Simulation summary

monolayer WS2 on monolayer MoS2 in the antiparallel AbA CbC configuration, sites labeled bottom to top, uppercase for anions and lowercase for cations, strained to the same lattice parameter
functional: r2SCAN+rVV10
remark: not checked against measurements
energy relative to AbA BaB stacking: 16.26 meV per unit cell
vertical distance between the nearest atomic planes of adjacent layers: 3.194 angstrom
ΔV (top vacuum − bottom vacuum): 29.5 mV
interlayer shear mode of rigid layers: 14.6 cm-1
layer-breathing phonon frequency with the layers treated as rigid: 30.4 cm-1
areal density of electrons transferred from the bottom to the top layer: -0.86 ×10¹² cm⁻²

a bilayer of H-MoSTe (S-Mo-Te from the bottom) on WSe2 midway between AbA BaB and AbA CbC stacking, sites lettered from the bottom, anions in capitals, strained to a common lattice
functional: DFT (LDA)
remark: not checked against measurements
energy relative to AbA BaB stacking: 24.63 meV per unit cell
vertical distance between the nearest atomic planes of adjacent layers: 3.088 angstrom
ΔV (top vacuum − bottom vacuum): 1282.5 mV

bilayer of WSSe (S-W-Se from the bottom) on WSe2 midway between AbA BaB and AbA CbC stacking, sites labeled bottom to top, uppercase for anions and lowercase for cations, strained to the same lattice parameter
functional: rev-vdW-DF2
remark: not checked against measurements; sensitive to the choice of valence shells
energy relative to AbA BaB stacking: 23.27 meV per unit cell
vertical distance between the nearest atomic planes of adjacent layers: 3.236 angstrom

bilayer of WSSe (Se-W-S from the bottom) on MoSe2 with its upper layer shifted 7/12 of the cell's long diagonal from AbA AcA stacking, sites lettered from the bottom, anions in capitals, strained to a common lattice, AbA BaB is at 1/3
functional: r2SCAN+rVV10
remark: not checked against measurements
energy relative to AbA BaB stacking: 25.90 meV per unit cell
vertical distance between the nearest atomic planes of adjacent layers: 3.426 angstrom
ΔV (top vacuum − bottom vacuum): -669.9 mV

bilayer of H-WSTe (Te-W-S from the bottom) on WSe2 with its upper layer shifted 5/12 of the cell's long diagonal from AbA AcA stacking, sites lettered from the bottom, anions in capitals, strained to a common lattice, AbA BaB is at 1/3
functional: r2SCAN+rVV10
remark: not checked against measurements
energy relative to AbA BaB stacking: 12.69 meV per unit cell
vertical distance between the nearest atomic planes of adjacent layers: 3.511 angstrom
ΔV (top vacuum − bottom vacuum): -1382.8 mV

bilayer of MoSSe (Se-Mo-S from the bottom) on MoSSe (S-Mo-Se from the bottom) in AbA AcA stacking, bottom-up stacking notation, uppercase anions
functional: rev-vdW-DF2
remark: not checked against measurements; sensitive to the choice of valence shells
energy relative to AbA BaB stacking: 71.52 meV per unit cell
vertical distance between the nearest atomic planes of adjacent layers: 3.762 angstrom

antiparallel bilayer of MoS2 in AbA CbC stacking, bottom-up stacking notation, uppercase anions
functional: optB86b-vdW
remark: not checked against measurements; sensitive to the choice of valence shells
energy relative to AbA BaB stacking: 15.57 meV per unit cell
vertical distance between the nearest atomic planes of adjacent layers: 3.114 angstrom

antiparallel bilayer of H-WTe2 on H-MoTe2 in AbA CbC stacking, sites labeled bottom to top, uppercase for anions and lowercase for cations, strained to the same lattice parameter
functional: r2SCAN+rVV10
remark: not checked against measurements
energy relative to AbA BaB stacking: 38.42 meV per unit cell
vertical distance between the nearest atomic planes of adjacent layers: 3.733 angstrom
ΔV (top vacuum − bottom vacuum): 34.4 mV
interlayer shear mode of rigid layers: 8.3 cm-1
layer-breathing phonon frequency with the layers treated as rigid: 20.2 cm-1
areal density of electrons transferred from the bottom to the top layer: -0.97 ×10¹² cm⁻²

bilayer of WSSe (S-W-Se from the bottom) in AbA CbC stacking, bottom-up stacking notation, uppercase anions
functional: rev-vdW-DF2
remark: not checked against measurements; sensitive to the choice of valence shells
energy relative to AbA BaB stacking: 22.57 meV per unit cell
vertical distance between the nearest atomic planes of adjacent layers: 3.208 angstrom

a bilayer of WSSe (Se-W-S from the bottom) on MoSSe (Se-Mo-S from the bottom) in AbA CbC stacking, sites lettered from the bottom, anions in capitals, strained to a common lattice
functional: HSE06-D3(BJ) on r2SCAN+rVV10 geometries
remark: not checked against measurements; sensitive to the layer spacing, which this method didn't relax
energy relative to AbA BaB stacking: 26.91 meV per unit cell

a bilayer of H-MoSTe (Te-Mo-S from the bottom) on MoSe2 with its upper layer shifted 5/12 of the cell's long diagonal from AbA AcA stacking, sites lettered from the bottom, anions in capitals, strained to a common lattice, AbA BaB is at 1/3
functional: r2SCAN+rVV10
remark: not checked against measurements
energy relative to AbA BaB stacking: 12.27 meV per unit cell
vertical distance between the nearest atomic planes of adjacent layers: 3.499 angstrom
ΔV (top vacuum − bottom vacuum): -1401.3 mV

an antiparallel bilayer of MoSe2 with its upper layer shifted 1/6 of the cell's long diagonal from AbA AcA stacking, sites lettered from the bottom, anions in capitals, AbA BaB is at 1/3
functional: r2SCAN+rVV10
remark: not checked against measurements
energy relative to AbA BaB stacking: 46.53 meV per unit cell
vertical distance between the nearest atomic planes of adjacent layers: 3.594 angstrom